First-principles data

crystal	symmetry	system	functional	density of states within about 0.4 eV of the Fermi level [states/eV per atom]
NbW3Se8	Pmm2	point defect P(Se) (site 1 of 4), P doping level: 12.5%	rev-vdW-DF2	0.492
NiSi2	R-3m	ε_biaxial = -2%, strain plane (111)	PBEsol	0.299
TaPtSe4	P-3m1	point defect P(Se) (next to 3 Pt), 1 of 16 replaced	r²SCAN	0.411
fcc Pd	-	point defect Ag(Pd), 1 of 27 replaced	vdW-DF-cx	1.749